According to DFT (r2SCAN), Ti4GeC3 (space group P63/mmc) has a calculated density of 5.30 g/cm³, a decomposition energy (negative if stable) of -3 meV/atom, a cohesive energy E$_{c}$ of 6.64 eV atom⁻¹ and a DOS(E$_{F}$) of 0.30 per eV per atom.
At the r2SCAN+U level, ErFeO$_{3}$ orthoferrite shows a calculated density of 8.14 g/cm³ and a decomposition energy (negative if stable) of -16 meV/atom. Experiment gives it a density of 8.08 g/cm³ (orthorhombic perovskite).
At the DFT (r2SCAN) level, mercury indium sulfide (space group Fd-3m) shows a calculated density of 5.66 g/cm³, a decomposition energy (negative if stable) of -27 meV/atom and a cohesive energy E$_{c}$ of 3.08 eV atom⁻¹. Experimentally, it has a density of 5.79 g/cm³ (spinel).
According to DFT (r2SCAN), Sr$_{2}$LaAlO$_{5}$ (space group I4/mcm) has a calculated density of 5.58 g/cm³, a decomposition energy (negative if stable) of 65 meV/atom and a cohesive energy E$_{c}$ of 6.09 eV atom⁻¹.
At the DFT (r2SCAN) level, Nb$_{3}$Pd (space group Cmmm) shows a calculated density of 9.35 g/cm³, a cohesive energy E$_{c}$ of 6.02 eV atom⁻¹ and a DOS(E$_{F}$) of 0.799 per eV per atom.
At the DFT (r2SCAN) level, LaMnNi$_{4}$ (space group P6$_{3}$/mmc) shows a calculated density of 8.09 g/cm³, a cohesive energy E$_{c}$ of 4.53 eV atom⁻¹ and a DOS(E$_{F}$) of 0.659 per eV per atom.
At the DFT (r2SCAN) level, Y2ReC2 (space group Pnma) shows a calculated density of 7.75 g/cm³, a decomposition energy (negative if stable) of -85 meV/atom, a cohesive energy E$_{c}$ of 6.75 eV atom⁻¹ and a DOS(E$_{F}$) of 0.38 per eV per atom.
According to r2SCAN+rVV10, AgHgSCl (space group Pmma) has a calculated density of 6.36 g/cm³, a decomposition energy (negative if stable) of -3 meV/atom and a cohesive energy E$_{c}$ of 2.54 eV atom⁻¹.